DFT results

1. Sn impurity in Cu at 300 °C: VASP (PBE) impurity–vacancy binding energy 0.393 eV, solute relaxation volume 11.8 Å^3, attempt frequency ν0 3.03 THz, log10 solute diff. coeff. (cm2/s) -15.31
2. Li4Ba3As4 in Immm: r2SCAN+rVV10 E_f -1.1 eV per atom
3. Si: silicon with 2 Cu and 1 H added, and 1 Si removed, in charge state +1, structure 2148b6: our DFT code (PBEsol) energy relative to the starting structure -0.45 eV
4. IInO in Pmmn, #59: HSE06+D3 computed band-gap energy 2.2 eV
5. Br₆Ca₂Zn in P3̄1m, #162: vdW-DF3-opt2 crystal density 3.89 g/cm³
6. ThCr2Si2-type Co₂LaSi₂: r2SCAN meta-GGA crystal density 6.41 g/cm³, ΔE vs. competing phases -67 meV per atom, cohesion energy 5.20 eV per atom, total density of states (TDOS) at EF 0.58 per eV per atom
7. YOBr in Pmmn: rev-vdW-DF2 V/N 24 A^3/atom
8. Ra2ScRh3 in Immm: r2SCAN meta-GGA crystal density 7.97 g/cm³, cohesion energy 4.15 eV per atom, total density of states (TDOS) at EF 0.615 per eV per atom
9. Sn₂Y in Cmcm, #63, (021) surface: DFT (PBE) electron work function 4.2 eV
10. Zn-ZIF with Br at the 2-position and H at the 4- and 5-positions of the linker: our DFT code (rVV10) bulk modulus under uniform strain 8.91 GPa, static relative permittivity 2.18, LCD 10.6 Å
11. AcMg₃ in Fm3̄m, #225, (110) surface: DFT (PBE) electron work function 3.5 eV
12. Ir₄Sn₄Sr₃ in I4̄3m, #217, (110) surface: r2SCAN+rVV10 electron work function 2.7 eV
13. SrSF in I4/mmm: r2SCAN meta-GGA total magnetic moment per atom 0.0 Bohr magnetons per atom
14. Al₄CaNi₂Si₃ in P3̄m1, #164, (011̄1) surface, non-spin-polarized: r2SCAN meta-GGA γ_surf 1.2 J m-2
15. FeNbO₄ in C2/m, #12: r2SCAN+U E_f -2.5 eV per atom
16. Si with 20% Ge, doped with 10^19.8 cm⁻³ Ga, grown at 900 °C: VASP (PBEsol with hybrid band edges) log₁₀ of the valence-band hole concentration in cm⁻³ 19.80, acceptor binding energy 0.0361 eV, compensating charge density (log10 of the value in cm⁻³) 15.09, chemical-potential supersaturation 0.00166 eV
17. AgLiO₂ in C2/m, #12, (101̄) surface: r2SCAN+rVV10 γ_surf 0.5 J m-2
18. WS2, doped with 10^18.35 cm⁻³ Ta, grown at 900 °C with anion share 0.1: our DFT code (r2SCAN) log₁₀ of the valence-band hole concentration in cm⁻³ 17.82, acceptor binding energy 0.110 eV, chemical-potential supersaturation -1.15 eV
19. Ge-doped AlSb (10^19.3 cm⁻³) grown at 800 °C with an anion share of 0: our DFT code (r2SCAN) log₁₀ of the valence-band hole concentration in cm⁻³ 19.30, base-10 logarithm of the equilibrium solubility in cm⁻³ 20.32, chemical-potential supersaturation -0.484 eV
20. BiF₆K in R3̄m, #166: r2SCAN meta-GGA energy gain upon hole self-trapping 1.28 eV, depth of the hole polaron level 3.73 eV
21. K3Lu2Cu3S6 in C2/m: r2SCAN meta-GGA computed band-gap energy 0.5 eV
22. CO₄Zn₂ in Pnma, #62: HSE06 hybrid DFT computed band-gap energy 5.0 eV
23. LiSrAlF6 in P-31c: r2SCAN+rVV10 E_f -3.9 eV per atom
24. Mn⁴⁺-doped K₂SiF₆ at 8 GPa: our DFT code and PySCF (cRPA) ⁴T_2 absorption 2.489 eV, E_Stokes(⁴T_2) 0.394 eV, luminescence photon energy ħω_em 1.385 eV
25. WSe2, doped with 10^20.6 cm⁻³ Ta, grown at 950 °C with anion share 0.6: HSE06 with charged-cell correction acceptor binding energy 0.151 eV
26. HO–Si(O)–O–Si–PH2 dimers at +0.5% strain: Quantum ESPRESSO (PBE, equivalent core) O 1s XPS peak shift 0.03 eV, ΔEB(Si 2p) of the right atom 1.29 eV
27. FInS₂Sr in Pmmn, #59: HSE06 hybrid DFT computed direct band gap 1.80 eV
28. Al₄NiTb in Cmcm, #63: r2SCAN meta-GGA V/N 17 A^3/atom
29. Er₂GaNi₂ in Immm, #71: r2SCAN meta-GGA crystal density 9.79 g/cm³, ΔE vs. competing phases -16 meV per atom, total density of states (TDOS) at EF 0.54 per eV per atom
30. La₄NNi in Cmc2₁, #36: r2SCAN meta-GGA highest magnetic moment on any atom 0.09 μB, net magnetization 0.06 T, magnitude of the spin polarisation of the Fermi-level density of states 5 %, ferromagnetic stabilization energy relative to the lowest competing magnetic order 26 meV per magnetic atom
31. CaPb(BO3)2 in R-3: DD-RSH-CAM with spin-orbit coupling computed band-gap energy 5.7 eV
32. Cu with 0.4% Nb, 30 nm grains and Σ5(310) boundaries: DFT (PBE) activation energy for self-diffusion in the solute-decorated grain boundary 1.41 eV, E_segr -1.40 eV